DFT-r2SCAN predicts that Ta10Ga6N [P-31m] has a minimum Ta–N interatomic distance of 2.22 Å, a shortest Ta–Ta bond length of 2.62 Å and a minimum Ta–Ga interatomic distance of 2.67 Å.
r2SCAN+U predicts that BaSrMo2O6 [I4/mmm] has a mean Bader effective charge QB of Ba of 1.57 e, a mean Bader effective charge QB of Sr of 1.65 e, a mean Bader effective charge QB of Mo of 2.31 e and a mean Bader effective charge QB of O of -1.31 e.
DFT-r2SCAN predicts that Y₁₁Mg₉Cu₄ [No. 65] has a formation energy from the elements of -0.16 eV atom⁻¹.
DFT-r2SCAN gives Ti3S [Cmcm] a bulk modulus B of 149 GPa.
DFT-r2SCAN gives Ac₂AgP₂O [No. 12] a mean Bader effective charge QB of Ac of 2.00 e, a mean Bader effective charge QB of Ag of -0.12 e, a mean Bader effective charge QB of P of -1.22 e and a mean Bader effective charge QB of O of -1.45 e.
DFT-r2SCAN gives Fe₃Ga [No. 139] a 400–700 nm absorption cross section per volume of a sphere in water in the small-particle limit of 16 μm²/μm³ and a 700–1350 nm absorption cross section per volume of a sphere in water in the small-particle limit of 6.4 μm²/μm³.
DFT-r2SCAN predicts that Y₂HfZrAs₄ [No. 10] (remark: metallic, and in good metals electrons carry most of the heat) has a bulk/shear modulus ratio of 1.59, a longitudinal speed of sound of 5.22 km s⁻¹, a transverse sound velocity of 3.06 km s⁻¹, a mean sound velocity vm of 3.39 km s⁻¹, a Debye temperature of 360 K and a glass limit of κ_lat of 0.80 W/m-K.
DFT-r2SCAN gives Sr₂LaPtO₆ [No. 14] a volume dependence of the magnetic moment, ∂ln m/∂ln V of 0.11 and a K of 133 GPa.